{"formula": "perovskite BaTiO3 supercell of 8 formula units with 1 Ti replaced by Ba and 1 O removed", "case": "lowest arrangement found, stress-free", "xc": "r2SCAN+rVV10", "remark": "not checked against measurements", "energy relative to 0.875 perovskite BaTiO3 + 0.25 rock-salt BaO [meV per formula unit]": 249.3}